DFT results

DFT-LDA gives GeSb2S4 [No. 160] ((0001) in-plane biaxial strain of -1.5%) an energy relative to the unstrained cell of 3.357 meV/atom and a mean in-plane stress, positive in tension of -1.710 GPa.
PET-OMAD-S (machine-learned potential) predicts that Hf2CSi [No. 166] (under +3.38% shear between [11-20] and [0001]) has an energy relative to the unstrained cell of 4.471 meV/atom and a shear stress of 2.791 GPa.
vdW-DF predicts that BN [P-6m2] (+3% biaxial strain in the (0001) plane) has an energy relative to the unstrained cell of 49.21 meV/atom and a mean in-plane stress, positive in tension of 25.76 GPa.
GFN1-xTB (tight binding) predicts that Ti4NbN5 [No. 12] ((010) in-plane biaxial strain of +1%) has an energy relative to the unstrained cell of 2.653 meV/atom and a mean in-plane stress, positive in tension of 4.258 GPa.
PET-OMat-S (machine-learned potential) gives orthorhombic SrRuO3 ((100)-plane biaxial strain: +2.4%, cell clamped out of plane) an energy relative to the unstrained cell of 16.10 meV/atom and a mean in-plane stress, positive in tension of 8.167 GPa.
rigid-ion Morse (force field) predicts that Ba3Zr2O7 [I4/mmm] (+1.5% shear strain between [110] and [001]) has an energy relative to the unstrained cell of 0.443 meV/atom and a shear stress of 0.591 GPa.
DFT (PBE) predicts that ordered HgSe0.25Te0.75 [No. 160] ([0001] axis strained uniaxially by +1%) has an energy relative to the unstrained cell of 0.525 meV/atom and a uniaxial stress, positive in tension of 0.495 GPa.
DFT-LDA gives ordered Ga0.5Al0.5Bi [No. 115] ([001] axis strained by +2%, remaining dimensions unchanged) an energy relative to the unstrained cell of 2.624 meV/atom and a uniaxial stress, positive in tension of 1.369 GPa.
GFN1-xTB (tight binding) gives Ga5P2As2Sb [R3m] (-1.5% biaxial strain in the (0001) plane) an energy relative to the unstrained cell of 4.499 meV/atom and a mean in-plane stress, positive in tension of -2.021 GPa.
DFT (PBEsol) predicts that Li2SbNbO6 [R-3] (-2% uniaxial strain along [11-20]) has an energy relative to the unstrained cell of 2.901 meV/atom and a uniaxial stress, positive in tension of -4.446 GPa.
PET-OMAD-S+D3(BJ) (machine-learned potential) predicts that Ga2AlAs3 [No. 44] ((001)-plane biaxial strain: +2%, cell clamped out of plane) has an energy relative to the unstrained cell of 8.225 meV/atom and a mean in-plane stress, positive in tension of 2.856 GPa.
PBE+D3(BJ) gives ordered W0.75Mo0.25Se2 [No. 187] ((0001) in-plane biaxial strain of -2%) an energy relative to the unstrained cell of 12.12 meV/atom and a mean in-plane stress, positive in tension of -4.978 GPa.
DFT (PBEsol) predicts that CdAs [No. 61] ((001)-plane biaxial strain: +1.6%, cell clamped out of plane) has an energy relative to the unstrained cell of 4.435 meV/atom and a mean in-plane stress, positive in tension of 2.103 GPa.
DFT (PBEsol) predicts that Ga6AlAs6Sb [No. 8] ((001) in-plane biaxial strain of +0.8%) has an energy relative to the unstrained cell of 1.114 meV/atom and a mean in-plane stress, positive in tension of 0.961 GPa.
PET-OMAD-S+D3(BJ) (machine-learned potential) predicts that ordered MoS0.5Se1.5 [No. 156] ([0001] axis strained uniaxially by +2.4%) has an energy relative to the unstrained cell of 2.579 meV/atom and a uniaxial stress, positive in tension of 1.767 GPa.
MACE-MPA-0 (machine-learned potential) predicts that W3MoSi8 [C2/m] (+1.5% uniaxial strain along [010]) has an energy relative to the unstrained cell of 4.237 meV/atom and a uniaxial stress, positive in tension of 6.676 GPa.
DFT-LDA gives Zr3GeO8 [No. 121] ((001) in-plane biaxial strain of +0.8%) an energy relative to the unstrained cell of 2.195 meV/atom and a mean in-plane stress, positive in tension of 4.149 GPa.
DFT (PBE) predicts that ordered Cd0.5Hg0.5Se [No. 115] ((001) in-plane biaxial strain of -3%) has an energy relative to the unstrained cell of 7.177 meV/atom and a mean in-plane stress, positive in tension of -1.245 GPa.
MACE-MPA-0 (machine-learned potential) predicts that SiO2 [Pna21] (+1.6% uniaxial strain along [001]) has an energy relative to the unstrained cell of 0.781 meV/atom and a uniaxial stress, positive in tension of 1.000 GPa.
SevenNet-0 (machine-learned potential) predicts that FePt3 [No. 123] ([001] axis strained uniaxially by +1.6%) has an energy relative to the unstrained cell of 1.203 meV/atom and a uniaxial stress, positive in tension of 1.724 GPa.
PET-OMat-S (machine-learned potential) predicts that Ag3Cu3Sn2 [Amm2] (+0.8% biaxial strain in the (001) plane) has an energy relative to the unstrained cell of 0.525 meV/atom and a mean in-plane stress, positive in tension of 0.580 GPa.
PET-OMat-S (machine-learned potential) predicts that B2 FeAl ((001) in-plane biaxial strain of -0.8%) has an energy relative to the unstrained cell of 0.821 meV/atom and a mean in-plane stress, positive in tension of -1.416 GPa.
DFT (PBEsol) predicts that ordered CdSe0.5Te0.5 [No. 156] ([1-100] axis strained by -3%, remaining dimensions unchanged) has an energy relative to the unstrained cell of 6.295 meV/atom and a uniaxial stress, positive in tension of -2.049 GPa.
PET-OMat-S+D3(BJ) (machine-learned potential) gives WS2 [No. 194] ((0001) in-plane biaxial strain of +1%) an energy relative to the unstrained cell of 2.943 meV/atom and a mean in-plane stress, positive in tension of 2.634 GPa.